Crystal  Case  Method  Remark  Adsorption energy before reaction (negative if bound) [eV]  Reaction energy (from the separated reactants to the separated products) [eV]  Reaction energy (from the separated reactants to the adsorbed products, before desorption) [eV]  Desorption energy of the gaseous product [eV]
2×1-reconstructed Si(100) surface with each dimer atom capped by a single hydrogen atom  reaction Si-H* + SiH3(NSi2H6) → Si-SiH3* + disilazane (ligand exchange on a hydrogen-ended surface), 1.18 nm² surface cell  HSE06-D3(BJ)//r²SCAN+rVV10  not checked against measurements  -0.64  0.06  -0.34  0.40
amorphous SiO2 with 4.1 OH per nm²  reaction O-SiH2I* + H2O → O-SiH2(OH)* + HI (co-reactant's ligand exchange; following O-H* + SiH2I2 → O-SiH2I* + HI; the grafted Si is bonded to one O of the surface), 1.45 nm² cell  rev-vdW-DF2//r²SCAN+rVV10  not checked against measurements; one patch of a glass that a learned potential made  -0.51  -0.28  -0.65  0.37